Calculated properties

- Fe₂Pt₃Ni intermetallic (space group C2/m): PBEsol volume 13.3 Å³ per atom
- BaCaF₂Br₂ (space group P4mm): r2SCAN volume 22.5 Å³ per atom
- Ga₂PBi (space group I-42d): PET-OMAD-S (machine-learned potential) volume 25.0 Å³ per atom
- ZrFe₄Au intermetallic (space group F-43m): MACE-MPA-0 (machine-learned potential) volume 14.2 Å³ per atom